bare a-InGaZnO$_4$, O atom (bonded to Mo, and to Ga of the surface) of intact adsorbed MoO2Cl2, adsorption density 0.86 nm⁻²
functional: HSE06 ΔSCF on r2SCAN+rVV10 geometries
remark: not checked against measurements; one small patch, and a learned potential made the glass; partly dissociated, with a bond stretched by over 18%; at best metastable, as a reacted form is lower; less sure, as electrons probably drifted into a level that the hole pulls down
O 1s core-level shift with respect to Mo-bound O in gaseous MoO$_2$Cl$_2$: -1.14 eV